First-principles data

## KTlPdClBr3 (Pm)
MACE-MPA-0 (machine-learned potential) results
bulk modulus: 9 GPa

## Rh2AgZn3 (P4/mmm)
SevenNet-l3i5 (machine-learned potential) results
bulk modulus: 135 GPa

## Al6PAs3Sb2 (P-4m2)
PET-OMat-S (machine-learned potential) results
bulk modulus: 62 GPa

## In2B3As2Sb3 (Imm2)
PET-MAD-S 1.6 (machine-learned potential) results
bulk modulus: 73 GPa

## WMo2Pt (P4/mmm)
EAM (force field) results
bulk modulus: 148 GPa

## Ti3Rh2NiGaAl2 (Amm2)
SevenNet-0 (machine-learned potential) results
bulk modulus: 146 GPa

## B2NP (Pmn2_1)
GFN1-xTB (tight binding) results
bulk modulus: 230 GPa

## Cu2TeI2Br4 (P-1)
PET-OMat-S+D3(BJ) (machine-learned potential) results
bulk modulus: 18 GPa

## Ta3Ti3N4 (P4mm)
PET-OMat-S (machine-learned potential) results
bulk modulus: 238 GPa

## LaYO3 (R-3)
PBEsol results
bulk modulus: 125 GPa

## NaGaSiO4 (I-4)
LDA results
bulk modulus: 51 GPa

## Ti3HfCN3 (P4/mmm)
PBEsol results
bulk modulus: 282 GPa

## HfNiC (P-62m)
PBEsol results
bulk modulus: 257 GPa

## ordered PdAl0.5Ga0.5 (P4/mmm)
PET-OMat-S (machine-learned potential) results
bulk modulus: 139 GPa

## ordered SrTe0.25Se0.75 (R-3m)
PBEsol results
bulk modulus: 43 GPa

## SrCa2Se3 (P-3m1)
r2SCAN results
bulk modulus: 49 GPa

## MgZr3N (Pm-3m)
PET-OMAD-S (machine-learned potential) results
bulk modulus: 124 GPa

## Ag2SnGeCl6 (R3)
PBEsol results
bulk modulus: 14 GPa

## Hg2Cd3SSe4 (Imm2)
Stillinger-Weber (force field) results
bulk modulus: 54 GPa

## Cr3W5 (Im-3m)
PET-OMat-S (machine-learned potential) results
bulk modulus: 270 GPa

## FeCo2Pb (Fm-3m)
HSE06 results
bulk modulus: 92 GPa

## WIr (P4/mmm)
PET-OMAD-S (machine-learned potential) results
bulk modulus: 334 GPa

## HfRuCoSi (F-43m)
HSEsol results
bulk modulus: 220 GPa

## MgCd5S2Te4 (P3m1)
PET-OMAD-S (machine-learned potential) results
bulk modulus: 43 GPa

## KAgCdS2 (P2/c)
PET-MAD-S 1.6+D3(BJ) (machine-learned potential) results
bulk modulus: 23 GPa

## CsKHgF6 (P3m1)
PET-MAD-S 1.6 (machine-learned potential) results
bulk modulus: 29 GPa

## MgCd2STe2 (I-4m2)
PET-OMAD-S (machine-learned potential) results
bulk modulus: 43 GPa

## MgBe3Se4 (P-43m)
r2SCAN results
bulk modulus: 71 GPa

## Ba4O3F2 (C2/m)
PET-OMAD-S (machine-learned potential) results
bulk modulus: 51 GPa

## NbAl5 (R-3c)
PBEsol results
bulk modulus: 112 GPa

## Rh2ZnIn (P4/mmm)
PET-MAD-S 1.6 (machine-learned potential) results
bulk modulus: 161 GPa

## In6GaP2As5 (R3m)
PBEsol results
bulk modulus: 59 GPa